Calculated properties

clean α-Al2O3(0001) surface, surface Al atom (bonded to 3 O, and to Ru of the adsorbate; 0.5 Å above the adsorbate-free surface's top heavy atom) beside intact adsorbed RuCp2, at a coverage of 0.73/nm² by r2SCAN ΔSCF on r2SCAN+rVV10 geometries (remark: its lab check passed, but had no case like this; its calibration, in a metal, may not carry over) → EB(Al 2p3/2) (adsorbate-free surface E_vac = 0, calibrated to one experimental line) 78.23 eV